DFT results

We ran PBE on the (010) surface of CdZnSb3I in Cc (5.0 Å film) and found that its E_vac − E_VBM is 4.15 eV. We ran r2SCAN+D3(BJ) on trigonal HfTaSe4 in P-3m1, trigonal and found that its length of lattice vector a is 3.620 Å and its c-axis length is 12.43 Å.